Computed values

[RPBE//rev-vdW-DF2] the reaction NH3* + Cl* → NH2* + HCl* on Al/Cu-terminated η2-CuAl(001) (axes b < c < a) (remark: not checked against measurements): energy of reaction with all species adsorbed separately = 1.42 eV
[r²SCAN+rVV10] Si0.5Ge0.5(100)-(2×1), with one F on each dimer atom, etch step (*Ge)GeF3 + HF(g) → *GeH + GeF4(g) (HF breaking the last Ge-Ge back bond; once the site has reacted with 2 F2), 1.22 nm² cell (remark: not checked against measurements; one random arrangement of the alloy): adsorption energy of the reactant in the initial state, negative when bound = -0.50 eV, net reaction energy including product desorption, relative to the separated reactants = 0.44 eV, reaction energy from the separated reactants to the adsorbed products, before desorption = -0.14 eV, E_des of the gaseous product = 0.57 eV
[r²SCAN-D4//ωB97X-D3(BJ)] gas-phase ligand exchange Ta((CH3)3CN)(N(CH3)2)3 + SiH2Cl2 → Ta((CH3)3CN)(N(CH3)2)2Cl + SiH2ClN(CH3)2 (remark: not checked against measurements): ΔH of reaction at 298 K = -73.2 kJ/mol
[HSE06-D3(BJ)//r²SCAN+rVV10] solid CrF3 (space group R-3c), etch reaction CrF3(s) + 2 Hhfac(g) → CrF(hfac)2(g) + 2 HF(g) (remark: only r2SCAN+rVV10 has a lab check's verdict): overall ΔE per removed atom = 1.87 eV
[rev-vdW-DF2] unmodified platinum (111), ordered monolayer of the phosphonic acid C18H39O3P (R-PO(OH)2 → RPO3* + H2, R = octadecyl), 5 molecules per nm², 1 per cell: N_gauche in the tails = 0 per cell, mean number of adsorbate–substrate bonds = 3 per molecule, mean d(O_mol–Pt_surf) = 2.06 Å
[DD-PBE0 on HSE06 geometries] aluminum nitride, (Si_Al–Ti_Al) defect complex, charge 0, spin 1, about C1 symmetry, nucleus: Si with 4 N at 1.72 to 1.79 Å, part of the defect, 3.17 Å from the atom with the most spin (remark: the isotropic part lacks core polarization): ²⁹Si isotropic hf coupling (Axx + Ayy + Azz)/3 = -18.2 MHz, axial component b of the ²⁹Si hyperfine tensor (A∥ = a + 2b) = -0.66 MHz
[HSE06] zinc-blende GaAs (space group F-43m), N on As's site next to interstitial H, net spin 1 μB at charge 0 and 0 μB at charge -1, in a metastable form at charge 0 (remark: one vibration describes it poorly; such barriers missed their lab check, and real ones can be far lower): Eb,n (classical, CC diagram, q = 0 before capture) = 0.13 eV
[r2SCAN] Sb interstitial in a-Mo2C, relaxed from the largest voids, mean over sites (remark: not checked against measurements; a learned potential made the glass): solution energy relative to bulk Sb = 1.70 eV
[LAK on r²SCAN geometries] non-crystalline In–Ga–Zn oxide with [In]:[Ga]:[Zn] = 1:3:2, Ga atom (bonded to 4 O; 3.44 Å from the defect) at interstitial H (charge +1; as a hydroxyl; nearest metals Ga at 2.4 Å, In at 2.5 Å, In at 2.5 Å, Zn at 2.7 Å and Ga at 2.9 Å) (remark: such values missed their lab check; a learned potential made the glass): ⁷¹Ga C_Q = -11.9 MHz
[LAK on r²SCAN geometries] amorphous gallium-zinc oxide (2:1 Ga:Zn), Ga atom (neighbours O at 1.90, 1.91 and 1.97 Å; nearest metal Zn at 2.87 Å; 4.04 Å from the defect) with the most spin in its sphere at an O vacancy holding one H (charge 0; as H on metal; the missing O was bonded to 2 Ga and 1 Zn; nearest metals Ga at 1.8 Å, Ga at 1.8 Å, Zn at 2.2 Å, Ga at 3.0 Å and Zn at 3.1 Å) (remark: a learned potential made the glass; this form is never the stable one in HSE06): Ns↑ − Ns↓ in the atom's PAW sphere = 0.213 electrons, p-electron spin moment of the atom within its PAW sphere = 0.125 electrons, d spin density integrated over the atom's PAW sphere = -0.006 electrons
[transition-state theory on r²SCAN+rVV10] isolated Br atom on free-standing pristine single-layer 1H-WSe2 (remark: not checked against measurements; bonds of the sheet break open; new bonds form within the sheet; the atom probably desorbs more easily than it passes; rough, by a factor of ten or more; no tunnelling): log₁₀ of the rate in s⁻¹ of crossing the membrane's permeation barrier from the landing site (T = 25 °C) = -120.8, decadic log of the Arrhenius prefactor (s⁻¹) for penetration from where it lands at 25 °C = 11.3, log₁₀ of the rate in s⁻¹ of crossing the membrane's permeation barrier from the landing site (T = 400 °C) = -47.2, decadic log of the Arrhenius prefactor (s⁻¹) for penetration from where it lands at 400 °C = 11.4
[HSE06] polar orthorhombic (Pca21) HfO2 with Mg on 3.12% of the cation sites and Nb on 6.25% of the cation sites, stress-free, one quasi-random Hf29Nb2MgO64 cell (remark: not checked against measurements): Hill average of the bulk modulus, KH = 207 GPa, Hill average of the shear modulus, μH = 114 GPa
[harmonic transition-state theory on RPBE//rev-vdW-DF2] O2* → 2 O* on CH3-precovered Ru(0001) (5.9 CH3/nm²), 1.02 nm² cell: log10 of the backward rate constant in site⁻¹ s⁻¹ at 300 °C and unit coverages = -14.6
[CCSD(T)//ωB97X-D3(BJ)] gas-phase ion-pair formation e⁻ + PCl2(OSiMe3) → PCl(OSiMe3)⁺ + Cl⁻ + e⁻ (remark: not checked against measurements): thermochemical onset at 0 K = 7.06 eV
[rev-vdW-DF2] alpha-cristobalite SiO2 (101) surface carrying 4.9 × 10¹⁴ single silanols/cm², band of the bend of OH bonded to Si (mixed with the Si-O stretch of OH bonded to Si; motion of the slab's own bonds; 3 modes per cell) at the reacting site after the step O-H* + HfBr4 → O-HfBr3* + HBr, 1.6 nm² cell (remark: not checked against measurements; the product may have lower forms; less sure, as it couples to atoms that were held): per-cell infrared absorption intensity for light polarized normal to the surface = 150 km/mol
[G0W0@ωB97X-D3(BJ)//ωB97X-D3(BJ)] gaseous TaF5(CO), name: carbonylpentafluorotantalum (remark: not checked against measurements): binding energy of occupied level 13 counted down from the HOMO, degenerate levels counted once = 37.5 eV, binding energy of occupied level 14 counted down from the HOMO, degenerate levels counted once = 38.0 eV